First-principles data

Calculations on intermetallic Hf5Al3 in P6_3/mcm, No. 193 with r²SCAN yield a ρ_calc of 10.04 g cm⁻³, an energy relative to competing phases of 49 meV per atom, a cohesive energy Ec of 5.66 eV atom⁻¹ and a density of states at the Fermi level of 0.79 per eV per atom.

With r²SCAN, we obtain for osmium beryllium silicide (OsBeSi) in I4mm, No. 107 a ρ_calc of 11.14 g cm⁻³, an energy relative to competing phases of -114 meV per atom and a cohesive energy Ec of 6.04 eV atom⁻¹.

With r²SCAN, we obtain for Ni3Pt3Ge2Si in P-62m, No. 189 a ρ_calc of 13.03 g cm⁻³, an energy relative to competing phases of 14 meV per atom, a cohesive energy Ec of 5.28 eV atom⁻¹ and a density of states at the Fermi level of 0.26 per eV per atom.

Calculations on nickel rhodium hydride (Ni7Rh4H4) in C2/m, No. 12 with r²SCAN yield a ρ_calc of 9.77 g cm⁻³, an energy relative to competing phases of 52 meV per atom, a cohesive energy Ec of 4.20 eV atom⁻¹ and a density of states at the Fermi level of 0.78 per eV per atom.

When HfO2 (monoclinic, P21/c) is measured, the density is 10.3 g/cm³ (powder). Calculations on baddeleyite-type hafnium(IV) oxide (non-spin-polarized) with r2SCAN+U yield a ρ_calc of 10.10 g cm⁻³.

With r2SCAN+rVV10, we obtain for sodium silver tantalum sulfide (Na2AgTaS4) in I-4, No. 82 a ρ_calc of 4.09 g cm⁻³ and a cohesive energy Ec of 4.27 eV atom⁻¹.

With r²SCAN, we obtain for intermetallic HfZrNi2 in Amm2, No. 38 a ρ_calc of 9.89 g cm⁻³, an energy relative to competing phases of 1 meV per atom, a cohesive energy Ec of 5.82 eV atom⁻¹ and a density of states at the Fermi level of 0.50 per eV per atom.

Calculations on rubidium chromium oxide (RbCrO2) in R-3m, No. 166 with r2SCAN+U yield a ρ_calc of 5.40 g cm⁻³.

With r²SCAN, we obtain for intermetallic Co2PdPt2 in P4_12_12, No. 92 a ρ_calc of 14.92 g cm⁻³, an energy relative to competing phases of 58 meV per atom, a cohesive energy Ec of 5.05 eV atom⁻¹ and a density of states at the Fermi level of 0.94 per eV per atom.

Calculations on lanthanum beryllium hydride (LaBeH5) in Imm2, No. 44 with r²SCAN yield a ρ_calc of 4.21 g cm⁻³, an energy relative to competing phases of 0 meV per atom and a density of states at the Fermi level of 0.04 per eV per atom.

With r²SCAN, we obtain for iron molybdenum nitride (FeMoN2) in Cm, No. 8 a ρ_calc of 7.65 g cm⁻³, an energy relative to competing phases of 24 meV per atom, a cohesive energy Ec of 5.35 eV atom⁻¹ and a density of states at the Fermi level of 0.12 per eV per atom.

Experimentally, AgBiS2 (matildite, P-3m1) has a density of 7.07 g/cm³. With r²SCAN, we obtain for silver bismuth sulphide in R-3m, No. 166 a ρ_calc of 7.11 g cm⁻³, an energy relative to competing phases of 8 meV per atom and a cohesive energy Ec of 3.08 eV atom⁻¹.